LaMg₂Ag₂ (I4/mmm) by DFT-r2SCAN → real dielectric function ε_1(633 nm) -11, imaginary permittivity ε″ at 633 nm 12
SrPt₃As (P4mm) by DFT-r2SCAN → real dielectric function ε_1(633 nm) -6.3, imaginary permittivity ε″ at 633 nm 19
Pd3Pt3In2 (Pmmm) by DFT-r2SCAN → real dielectric function ε_1(633 nm) -8.7, imaginary permittivity ε″ at 633 nm 28
SrPd₃Ge (Imma) by DFT-r2SCAN → real dielectric function ε_1(633 nm) 0.41, imaginary permittivity ε″ at 633 nm 17
Sr₂NiRuO₆ (Fm3̄m) by r²SCAN+U → real dielectric function ε_1(633 nm) 11, imaginary permittivity ε″ at 633 nm 3.4
SrCo₂Al₉ (I4₁/amd) by DFT-r2SCAN → real dielectric function ε_1(633 nm) 1.7, imaginary permittivity ε″ at 633 nm 29
Pd₄Cu₃Zn₂ (P3̄m1) by DFT-r2SCAN → real dielectric function ε_1(633 nm) -11, imaginary permittivity ε″ at 633 nm 15
V6MoRu (Amm2) by DFT-r2SCAN → real dielectric function ε_1(633 nm) -3.2, imaginary permittivity ε″ at 633 nm 31
Pd₄As (P4̄2₁c) by DFT-r2SCAN → real dielectric function ε_1(633 nm) -6.4, imaginary permittivity ε″ at 633 nm 18
Y₂Sc₂Si₂O (I4/mmm) by DFT-r2SCAN → real dielectric function ε_1(633 nm) 7.4, imaginary permittivity ε″ at 633 nm 16
Ba2MgAg3Ga4 (P-4m2) by DFT-r2SCAN → real dielectric function ε_1(633 nm) -11, imaginary permittivity ε″ at 633 nm 12
Ba₃Rh₄Zn₂ (C2/m) by DFT-r2SCAN → real dielectric function ε_1(633 nm) -0.60, imaginary permittivity ε″ at 633 nm 18
ScNi4Sn (F-43m) by DFT-r2SCAN → real dielectric function ε_1(633 nm) 4.8, imaginary permittivity ε″ at 633 nm 23
NbMo₈ (I4/mmm) by DFT-r2SCAN → real dielectric function ε_1(633 nm) -1.3, imaginary permittivity ε″ at 633 nm 30
Hf₂IrSi₂ (Immm) by DFT-r2SCAN → real dielectric function ε_1(633 nm) 0.41, imaginary permittivity ε″ at 633 nm 16
SrNi₂Zn₂ (I4/mmm) by DFT-r2SCAN → real dielectric function ε_1(633 nm) -7.4, imaginary permittivity ε″ at 633 nm 22